Computed values

Within HSE, KNbO3 (Pm-3m) (+3% biaxial strain in the (001) plane) is found to have a theoretical E_g of 2.5 eV.
Within DFT-LDA, K2SeBr6 (potassium hexabromoselenate) (No. 225) (uniaxial strain ∥ [110]: +2%) (remark: doubtful) is found to have a m_h* (harmonic average over directions) of 0.821 m₀.
Within GGA-PBE, LiTi2O4 spinel (+1.5% isotropic strain within the (001) plane) is found to have a density of electronic states g(E) within roughly 0.4 eV on either side of the Fermi level of 0.354 states/eV per atom, an elastic strain energy of 2.871 meV/atom and a direction-averaged in-plane stress σ_ip (positive for tension) of 2.936 GPa.
CsVAs2Te7 (No. 5) was studied in GGA-PBE, where its magnetic moment equals 0.2 Bohr magnetons per atom.
Within GGA-PBEsol, CuTaO3 (R-3c) is found to have an ω_max(Γ) of the simulation cell of 831.4 cm⁻¹.
Within MEAM (force field), Mg (magnesium) (No. 225) is found to have a longitudinal sound velocity v_l (polycrystalline) of 5.928 km s⁻¹, a polycrystalline transverse sound velocity of 3.242 km s⁻¹ and a Debye temperature Θ_D from the average sound velocity of 377.4 K. Experiment gives Mg (P63/mmc) a longitudinal speed of sound of 5823 m/s (293 K) and a Debye temperature of 400 K (low-temperature value). Experiment gives Mg (hcp, P63/mmc) a transverse speed of sound of 3153 m/s (polycrystal).
Within GGA-PBEsol, Sc2Nb2AuAg (No. 1) (P1-ordered) is found to have a density of electronic states g(E) within roughly 0.4 eV on either side of the Fermi level of 0.801 states/eV per atom.
cinnabar (HgS) (P3221) (-1.5% biaxial strain in the (10-10) plane) was studied in HSE06@PBE, where its theoretical smallest direct gap equals 1.921 eV. Experiment gives unstrained HgS (hexagonal, P3121) a band gap of 2.0 eV (300 K).